Calculated properties

Formula & Symmetry & Case & Method & Remark & Result \\
\hline
alpha-quartz SiO2 & - & Al–Li defect pair (Al(Si)–Li(i)), charge -1, spin 1/2, about C1 symmetry, nucleus: O with 2 Si at 1.60 to 1.63 Å, 3.34 Å from the atom with the most spin & DD-PBE0 on HSE06 geometries & this charge is never the stable one & isotropic ¹⁷O HFCC -96.0 MHz; ¹⁷O anisotropic HFCC A_aniso (A∥ = A_iso + 2A_aniso) -4.76 MHz; CQ(¹⁷O) -5.98 MHz; spin density integrated over the atom's Voronoi cell 0.064 electrons \\
monoclinic ZrO2 & P21/c & Cl on O's site next to Mg on Zr's site, charge 0, spin 1/2, on the O site with 3 Zr at a mean 2.09 Å, about C1 symmetry, nucleus: O with 3 Zr at 2.05 to 2.13 Å, 2.69 Å from the atom with the most spin & DD-PBE0 on HSE06 geometries & this charge is never the stable one & isotropic ¹⁷O HFCC -5.83 MHz; ¹⁷O anisotropic HFCC A_aniso (A∥ = A_iso + 2A_aniso) -5.77 MHz; CQ(¹⁷O) -0.94 MHz; spin density integrated over the atom's Voronoi cell 0.032 electrons \\
corundum (Al2O3) & - & Cd substitutional on Al, charge +1, spin 1, about C3 symmetry, nucleus: O with 3 Al at 1.88 to 2.01 Å and 1 Cd at 2.15 Å, with the most spin, mean of 3 alike & r²SCAN on HSE06 geometries & in a test radical the isotropic part was over 25% off the all-electron value & isotropic ¹⁷O HFCC -20.6 MHz; ¹⁷O anisotropic HFCC A_aniso (A∥ = A_iso + 2A_aniso) -21.1 MHz \\
baddeleyite-type HfO2 & - & Ag interstitial, charge 0, spin 1/2, about C1 symmetry, nucleus: O with 4 Hf at 2.06 to 2.38 Å and 1 Ag at 2.32 Å, 2.32 Å from the atom with the most spin & r²SCAN on HSE06 geometries & this charge is never the stable one; in a test radical the isotropic part was over 25% off the all-electron value & isotropic ¹⁷O HFCC -48.2 MHz; ¹⁷O anisotropic HFCC A_aniso (A∥ = A_iso + 2A_aniso) -8.96 MHz \\
MgO & Fm-3m & N on O's site next to N on O's site, charge +3, spin 1/2, about C2v symmetry, nucleus: O with 6 Mg at 2.07 to 2.15 Å, 2.87 Å from the atom with the most spin, mean of 4 alike & r²SCAN on HSE06 geometries & in a test radical the isotropic part was over 25% off the all-electron value & isotropic ¹⁷O HFCC -3.51 MHz; ¹⁷O anisotropic HFCC A_aniso (A∥ = A_iso + 2A_aniso) -1.46 MHz \\
ordered Hf0.5Zr0.5O2 & Pc & F–Si defect pair (F(O)–Si(Hf)), polar orthorhombic phase, Hf and Zr in alternate (001) planes, charge 0, spin 1/2, on the O site with 2 Hf and 1 Zr at a mean 2.11 Å, about C1 symmetry, nucleus: O with 1 Si at 1.68 Å, 1 Hf at 2.17 Å and 1 Zr at 2.37 Å, 1.68 Å from the atom with the most spin & r²SCAN on HSE06 geometries & this charge is never the stable one; in a test radical the isotropic part was over 25% off the all-electron value & isotropic ¹⁷O HFCC -78.9 MHz; ¹⁷O anisotropic HFCC A_aniso (A∥ = A_iso + 2A_aniso) -10.8 MHz \\
hexagonal GeO2 & - & Hf–P defect pair (Hf(Ge)–P(Ge)), charge 0, spin 1/2, about C1 symmetry, nucleus: O with 2 Ge at 1.73 to 1.77 Å, 1.77 Å from the atom with the most spin & PBEsol on HSE06 geometries & this charge is never the stable one & isotropic ¹⁷O HFCC -101 MHz; ¹⁷O anisotropic HFCC A_aniso (A∥ = A_iso + 2A_aniso) -11.9 MHz; CQ(¹⁷O) -7.35 MHz; spin density integrated over the atom's Voronoi cell 0.083 electrons \\
β-Ga2O3 & C2/m & Li on Ga's site next to Ti on Ga's site, charge +1, spin 1, on the Ga site with 4 O at a mean 1.84 Å and the Ga site with 6 O at a mean 2.00 Å, about C1 symmetry, nucleus: O with 3 Ga at 1.85 to 2.01 Å, 3.93 Å from the atom with the most spin & HSE06 & - & isotropic ¹⁷O HFCC -21.1 MHz; ¹⁷O anisotropic HFCC A_aniso (A∥ = A_iso + 2A_aniso) -14.3 MHz; CQ(¹⁷O) 2.68 MHz; asymmetry parameter of the electric-field-gradient (EFG) tensor 0.13; spin density integrated over the atom's Voronoi cell 0.164 electrons; integrated s spin density inside the atomic PAW sphere 0.006 electrons \\